DFT results

Task: estimate the DFT-r2SCAN result for orthorhombic RhBa3As3 (Cmme).
Answer: formation energy -1.0 eV per atom

Q: What does r2SCAN+rVV10 give for monoclinic TiVO7N (P21/m)?
A: The volume is 13 Å³ per atom.